DFT results

According to DFT (r2SCAN), the (210) face of BeB$_2$O$_4$ (Pna2$_1$) has a γ$_{surf}$ of 1.20 J/m².

At the r2SCAN+rVV10 level, the (110) surface of Cu3In2Ga3P2S6 (I-43m) shows a γ$_{surf}$ of 0.74 J/m².

At the DFT (PBEsol) level, the (100) surface of Nb8Mn12Be3Zn (P2/m) (no spin) shows a γ$_{surf}$ of 3.19 J/m².

According to r2SCAN+rVV10, the (11-20) surface of In2SnSe (R3m) has a γ$_{surf}$ of 0.33 J/m².

At the DFT (r2SCAN) level, the (10$\bar{1}$1) face of manganese iron germanide (Mn$_2$Fe$_3$Ge) (P6$_3$/mmc) shows a γ$_{surf}$ of 1.76 J/m².

At the r2SCAN+rVV10 level, the (120) face of AlO(NO$_3$) (I$\bar{4}$) shows a γ$_{surf}$ of 0.15 J/m².

According to DFT (r2SCAN), the (01$\bar{1}$1) face of lanthanum rhenium oxide (La$_2$Re$_3$O$_9$) (P$\bar{3}$c1) (remark: may be polar) has a γ$_{surf}$ of 1.36 J/m².

According to DFT (r2SCAN), the (120) surface of Sr2RhO5 (Pna21) (remark: may be polar) has a γ$_{surf}$ of 0.75 J/m².